DFT results

With PBEsol, we obtain for Sc2TiZn [P4/mmm] a D(E) averaged from about 0.2 eV below to about 0.2 eV above E$_{F}$ of 1.046 states/eV per atom, a mean Fermi speed of 2.025 10⁵ m/s, a Hill shear modulus of 43.10 GPa, a VRH-averaged elastic modulus E of 109.7 GPa, a C$_{11}$ of 127.5 GPa and a C$_{12}$ of 43.55 GPa.
With optB86b-vdW, we obtain for V$_{5}$Pd [No. 65] a D(E) averaged from about 0.2 eV below to about 0.2 eV above E$_{F}$ of 0.928 states/eV per atom.
With PBEsol, we obtain for TiMo$_{3}$CN$_{3}$ [No. 221] (in the TiNb$_{3}$CN$_{3}$ lattice) a D(E) averaged from about 0.2 eV below to about 0.2 eV above E$_{F}$ of 0.618 states/eV per atom.
With HSE06, we obtain for MoTiSiGe$_{3}$ [No. 5] (biaxially strained by -2.25% in the (010) plane, cell otherwise fixed) a D(E) averaged from about 0.2 eV below to about 0.2 eV above E$_{F}$ of 0.206 states/eV per atom, a strain energy per atom of 23.00 meV/atom and an average of the two in-plane principal stresses (tension taken as positive) of -11.94 GPa.
With HSE06, we obtain for Y$_{3}$PdAg$_{2}$ [No. 164] (in the Y$_{3}$PdZn$_{2}$ lattice) a D(E) averaged from about 0.2 eV below to about 0.2 eV above E$_{F}$ of 0.523 states/eV per atom.
With PBEsol, we obtain for CuNiP [No. 216] a D(E) averaged from about 0.2 eV below to about 0.2 eV above E$_{F}$ of 0.560 states/eV per atom, a mean Fermi speed of 6.582 10⁵ m/s, a Hill shear modulus of 61.48 GPa, a VRH-averaged elastic modulus E of 164.8 GPa, a C$_{11}$ of 239.6 GPa and a C$_{12}$ of 138.1 GPa.
With LDA (VWN), we obtain for Mg5Ag [R32] a D(E) averaged from about 0.2 eV below to about 0.2 eV above E$_{F}$ of 0.303 states/eV per atom.
With AM05, we obtain for Pt$_{5}$SiAs [No. 123] a D(E) averaged from about 0.2 eV below to about 0.2 eV above E$_{F}$ of 0.548 states/eV per atom.